[DFT (r2SCAN)] hexagonal intermetallic Mg2RhIn3 (P63/mmc, #194): colour CIELAB (L*) = 83, colour CIELAB (a*) = -3, colour CIELAB (b*) = -1, colour CIELAB (C*) = 3
[DFT (r2SCAN)] cubic intermetallic Au9In4 (P-43m, #215): colour CIELAB (L*) = 90, colour CIELAB (a*) = 1, colour CIELAB (b*) = 4, colour CIELAB (C*) = 4